r²SCAN+rVV10 gives the band of the bend of OH bonded to Si (mixed with the Si-O stretch of OH bonded to Si; motion of the slab's own bonds; the higher in wavenumber of 2 such; 4 modes per cell) at the reacting site before the step O-SiMe3* + AlCl3 → O-AlCl2* + SiMe3Cl (earlier: SiMe3(NMe2) binds at O-H and loses NMe2 as HNMe2) on Q³ α-cristobalite SiO2(101) surface (4.9 SiOH nm⁻²) (1.6 nm² surface cell) a weight of the assigned motion in the band of 55 %.